First-principles data

compound; symmetry; theory; Hill shear modulus [GPa]; modulus of elasticity (Hill average) [GPa]; elastic stiffness coefficient c11 [GPa]; elastic stiffness coefficient c12 [GPa]; elastic stiffness coefficient c13 [GPa]; elastic stiffness coefficient c33 [GPa]
In₂PSb; I-42d; PET-MAD-S 1.6 (machine-learned potential); 24.55; 63.79; 74.00; 41.72; 42.70; 73.66